Calculated properties

A Ca_In center in InAl7N8 (Cm, No. 8) (an ordered alloy, with the pure elements as reservoirs) was studied in r2SCAN with HSE06 band edges (remark: not checked against measurements), where its midgap formation energy equals 0.09 eV and its stable charge state q at midgap E_F equals -1 e.
Br on O's site in Zn2SnO4 (P4122) (on the 8d site with 3 Zn + 1 Sn neighbours at a mean 2.04 Å, with the pure elements as reservoirs) was studied in r2SCAN with HSE06 band edges (remark: not converged with the cell's size; not checked against measurements), where its midgap formation energy equals 2.20 eV and its stable charge state q at midgap E_F equals 1 e.
Within r2SCAN with HSE06 band edges, a Mo_i center in Si (with the pure elements as reservoirs) (remark: a lower state may be missing; not checked against measurements) is found to have a midgap formation energy of 2.28 eV and a stable charge state q at midgap E_F of 0.00 e.
A Bi_Ti center in anatase TiO2 (with the pure elements as reservoirs) was studied in hybrid DFT (HSE06) (remark: a hybrid suits this metal reservoir poorly; not checked against measurements), where its midgap formation energy equals 7.58 eV, its stable charge state q at midgap E_F equals 1 e, its formation energy at the VBM for charge state +1 equals 5.74 eV and its formation energy at the VBM for charge state -1 equals 10.99 eV.
A Gd_C center in 3C-SiC (F-43m, No. 216) (with the pure elements as reservoirs) was studied in rev-vdW-DF2 with HSE06 band edges (remark: not converged with the cell's size; the guest's 4f shell is frozen; not checked against measurements), where its midgap formation energy equals 8.90 eV and its stable charge state q at midgap E_F equals 2 e.
A Ce dopant on a Ge site in zinc-blende Ge$_{0.5}$Si$_{0.5}$ (with the pure elements as reservoirs) was studied in r2SCAN with HSE06 band edges (remark: not converged with the cell's size; not checked against measurements), where its midgap formation energy equals 2.35 eV and its stable charge state q at midgap E_F equals -1 e.
Interstitial Ta in YAG (Y3Al5O12) (Ia-3d) (with the pure elements as reservoirs) was studied in hybrid DFT (HSE06) (remark: a lower state may be missing; a hybrid suits this metal reservoir poorly; not checked against measurements), where its midgap formation energy equals 3.92 eV, its stable charge state q at midgap E_F equals 4 e, its formation energy at the VBM for charge state +4 equals -8.66 eV, its formation energy at the VBM for charge state +3 equals -4.76 eV, its formation energy at the VBM for charge state +2 equals -0.21 eV and its formation energy at the VBM for charge state +1 equals 4.92 eV.
A P_In center in InN (with the pure elements as reservoirs) was studied in hybrid DFT (HSE06) (remark: an unsure finite-size correction; not checked against measurements), where its midgap formation energy equals -2.85 eV, its stable charge state q at midgap E_F equals 2 e and its formation energy at the VBM for charge state +2 equals -3.52 eV.
A Rh_W center in 2H-WSe2 (P63/mmc, No. 194) (with the pure elements as reservoirs) was studied in rev-vdW-DF2 with HSE06 band edges (remark: not checked against measurements), where its midgap formation energy equals 2.75 eV and its stable charge state q at midgap E_F equals 0.00 e.
Within r2SCAN+rVV10 with HSE06 band edges, Be on Sn's site in α-SnO (P4/nmm) (with the pure elements as reservoirs) (remark: an unsure finite-size correction; not checked against measurements) is found to have a midgap formation energy of -1.14 eV and a stable charge state q at midgap E_F of 0.00 e.
Ga on Cd's site in zinc-blende CdS (F-43m) (with the pure elements as reservoirs) was studied in rev-vdW-DF2 with HSE06 band edges (remark: not checked against measurements), where its midgap formation energy equals -0.52 eV and its stable charge state q at midgap E_F equals 1 e.
Within hybrid DFT (HSE06), O on S's site in 2H-WS2 (P63/mmc) (with the pure elements as reservoirs) (remark: not checked against measurements) is found to have a midgap formation energy of -1.11 eV, a stable charge state q at midgap E_F of 0.00 e and a formation energy at the VBM for charge state 0 of -1.11 eV.
Within r2SCAN+rVV10 with HSE06 band edges, a Zn_i center in Te-I (with the pure elements as reservoirs) (remark: an unsure finite-size correction; a lower state may be missing; not checked against measurements) is found to have a midgap formation energy of 0.56 eV and a stable charge state q at midgap E_F of 2 e.
An In_Zr center in HfZrO4 (P-1, No. 2) (an ordered alloy, with the pure elements as reservoirs) was studied in rev-vdW-DF2 with HSE06 band edges (remark: not checked against measurements), where its midgap formation energy equals 6.27 eV and its stable charge state q at midgap E_F equals -1 e.
Within rev-vdW-DF2 with HSE06 band edges, interstitial As in α-Ga2O3 (R-3c) (with the pure elements as reservoirs) (remark: a lower state may be missing; an unsure finite-size correction; not checked against measurements) is found to have a midgap formation energy of 3.11 eV and a stable charge state q at midgap E_F of 3 e.
Within r2SCAN with HSE06 band edges, interstitial Mo in cubic BAs (F-43m) (with the pure elements as reservoirs) (remark: a lower state may be missing; not checked against measurements) is found to have a midgap formation energy of 5.34 eV and a stable charge state q at midgap E_F of 0.00 e.
Within hybrid DFT (HSE06), an Ar_i center in m-ZrO2 (with the pure elements as reservoirs) (remark: a lower state may be missing; not checked against measurements) is found to have a midgap formation energy of 6.55 eV, a stable charge state q at midgap E_F of 0.00 e, a formation energy at the VBM for charge state +2 of 3.06 eV, a formation energy at the VBM for charge state 0 of 6.55 eV and a formation energy at the VBM for charge state -1 of 11.52 eV.
An In_Y center in rhombohedral YOF (with the pure elements as reservoirs) was studied in hybrid DFT (HSE06) (remark: a hybrid suits this metal reservoir poorly; not checked against measurements), where its midgap formation energy equals 6.26 eV, its stable charge state q at midgap E_F equals 0.00 e, its formation energy at the VBM for charge state 0 equals 6.26 eV and its formation energy at the VBM for charge state -2 equals 16.18 eV.
Within hybrid DFT (HSE06), a Nb_Zn center in ZnInGaO4 (R3m, No. 160) (with the pure elements as reservoirs) (remark: a hybrid suits this metal reservoir poorly; not checked against measurements) is found to have a midgap formation energy of -5.23 eV, a stable charge state q at midgap E_F of 3 e and a formation energy at the VBM for charge state +3 of -9.78 eV.
Within r2SCAN with HSE06 band edges, interstitial Au in CuAu-ordered GaAlAs2 (P-4m2) (an ordered alloy, with the pure elements as reservoirs) (remark: a lower state may be missing; not checked against measurements) is found to have a midgap formation energy of 2.43 eV and a stable charge state q at midgap E_F of 1 e.
Within hybrid DFT (HSE06), an Ir_Ge center in rhombohedral GeTe (with the pure elements as reservoirs) (remark: a hybrid suits this metal reservoir poorly; not checked against measurements) is found to have a midgap formation energy of 0.56 eV, a stable charge state q at midgap E_F of -3 e, a formation energy at the VBM for charge state +1 of 0.36 eV and a formation energy at the VBM for charge state -3 of 1.66 eV.
Within rev-vdW-DF2 with HSE06 band edges, Sb on Hf's site in HfSiO4 (I41/amd) (with the pure elements as reservoirs) (remark: not checked against measurements) is found to have a midgap formation energy of 8.12 eV and a stable charge state q at midgap E_F of -1 e.
Within hybrid DFT (HSE06), a Ba_In center in InP (with the pure elements as reservoirs) (remark: not checked against measurements) is found to have a midgap formation energy of 1.14 eV, a stable charge state q at midgap E_F of -1 e, a formation energy at the VBM for charge state 0 of 1.25 eV and a formation energy at the VBM for charge state -1 of 1.84 eV.
A C_i center in tetragonal BaTiO3 (with the pure elements as reservoirs) was studied in hybrid DFT (HSE06) (remark: the perfect host is probably unstable at 0 K; a lower state may be missing; not checked against measurements), where its midgap formation energy equals 0.73 eV, its stable charge state q at midgap E_F equals 4 e, its formation energy at the VBM for charge state +4 equals -6.00 eV and its formation energy at the VBM for charge state +2 equals -0.19 eV.